Task: estimate the EAM (force field) result for Cu<sub>8</sub>Fe<sub>2</sub>Pt in C2/m, monoclinic.
Answer: minimum optical phonon frequency ω<sub>min</sub> at the Γ point (imaginary modes negative) 89.52 cm^-1

Task: estimate the r²SCAN result for MoNb<sub>2</sub>TaW<sub>12</sub> in Fmmm, orthorhombic (P = 4 GPa).
Answer: lattice parameter along the a axis 6.342 Å, lattice constant b 9.000 Å, c 17.93 Å, crystallographic density D<sub>x</sub> 17.32 g/cm3, nearest-neighbor distance averaged over all atoms 2.731 Å and minimum first-shell distance around Ta 2.753 Å

Task: estimate the MACE-MPA-0 (machine-learned potential) result for ordered Y<sub>3</sub>Sc<sub>0.5</sub>Al<sub>0.5</sub>N<sub>4</sub> in P2/m, monoclinic.
Answer: heat of formation -1.59 eV/atom

Task: estimate the PET-OMAD-S (machine-learned potential) result for MoO<sub>8</sub>PbTl<sub>2</sub>W in R3m, rhombohedral.
Answer: volume 17.4 Å3/atom

Q: What does GAM give for Ti4TaCrB4 in P3m1 (on the lattice of Ti4TaCrC4)?
A: The net magnetic moment μ is 0.15 μ_B/atom.

Task: estimate the GGA-PBEsol result for Ge<sub>2</sub>HfO<sub>8</sub>Si in C2/m, monoclinic.
Answer: compression modulus 239 GPa

Q: What does r²SCAN give for C<sub>4</sub>N<sub>4</sub>NbTa<sub>6</sub>W in Fmm2, orthorhombic (-1% uniaxial strain parallel to [010])?
A: The calculated VBM–CBM gap is 0.00 eV.

Task: estimate the r²SCAN result for AlCoIrTi in P4<sub>2</sub>22, tetragonal (in the TiCoNiAl lattice).
Answer: net magnetic moment μ 0.24 μ_B/atom

Task: estimate the r²SCAN result for Lu2GeTe in I-42d.
Answer: hole effective mass (harmonic mean over directions) 0.620 mₑ

Q: What does r²SCAN give for Mo4AlGeC2 in P-6m2?
A: The volume is 13.3 Å3/atom.

Task: estimate the MACE-MPA-0 (machine-learned potential) result for BaGe<sub>3</sub>Ni in I4mm, tetragonal.
Answer: volume 20.9 Å3/atom

Task: estimate the GGA-PBEsol result for vacancy-ordered double perovskite Rb2PtCl6 in Fm-3m (+1% biaxial strain in the (001) plane, other dimensions held).
Answer: calculated VBM–CBM gap 1.82 eV

Q: What does WC give for Au<sub>6</sub>Fe<sub>2</sub>Li in C2/m, monoclinic (in the Fe<sub>2</sub>Au<sub>6</sub>Cu lattice)?
A: The mean density of states in a window of roughly ±0.2 eV centred on E<sub>F</sub> is 0.796 states/eV per atom, the DOS spin polarization near E<sub>F</sub> is -66.15 % and the largest local magnetic moment (spin contribution) is 3.081 μ_B.

Task: estimate the GGA-PBEsol result for Y2Hf2Ni3 in R-3m (on the lattice of Y2Hf2Ir3).
Answer: calculated VBM–CBM gap 0.00 eV

Q: What does vdW-DF-cx give for Rb2MgMnF6 in Fm-3m (no spin) (remark: doubtful: it includes the strain energy of another functional's geometry)?
A: The energy relative to the FM-initialized state is 2948 meV per Mn atom.

Q: What does HSE12 give for Se<sub>6</sub>TeV<sub>2</sub> in P-31m, trigonal (in the Sn<sub>2</sub>TeSe<sub>6</sub> lattice)?
A: The largest local magnetic moment (spin contribution) is 1.904 μ_B.

Task: estimate the r²SCAN result for In4AlP4Sb in Imm2 (-3% biaxial strain in the (001) plane) (remark: doubtful).
Answer: imaginary part of the refractive index at 589 nm 0.258

Q: What does PET-OMat-S (machine-learned potential) give for Cu2CdGeTe4 in I-42m?
A: The heat of formation is -0.19 eV/atom.

Task: estimate the r²SCAN result for Al<sub>4</sub>NiPt<sub>2</sub>Rh in Imm2, orthorhombic (in the RhNiCu<sub>2</sub>Al<sub>4</sub> lattice).
Answer: mean density of states in a window of roughly ±0.4 eV centred on E<sub>F</sub> 0.386 states/eV per atom

Task: estimate the GGA-PBEsol result for Fe<sub>2</sub>MnPt in Fm-3m, cubic.
Answer: volume 12.5 Å3/atom

Task: estimate the r²SCAN result for Sc2TiZnN in P4/mmm (-1.5% uniaxial strain along [001]).
Answer: volume 15.7 Å3/atom

Q: What does DFT-LDA give for LiNbPtZn in F-43m?
A: The second-order elastic constant C<sub>44</sub> is 128.7 GPa, the Hill-averaged Poisson ratio is 0.305, the polycrystalline longitudinal elastic wave velocity v<sub>l</sub> is 5.103 km s⁻¹, the isotropic aggregate V<sub>S</sub> is 2.701 km s⁻¹ and the elastic Debye temperature θ<sub>D</sub> is 374.0 K.

Q: What does MACE-MPA-0 (machine-learned potential) give for AgTi<sub>7</sub> in Fm-3m, cubic?
A: The volume is 17.1 Å3/atom.

Task: estimate the PBEsol+SOC result for Pt2Mo-type Ni<sub>2</sub>V in Immm, orthorhombic.
Answer: mean density of states in a window of roughly ±0.2 eV centred on E<sub>F</sub> 0.859 states/eV per atom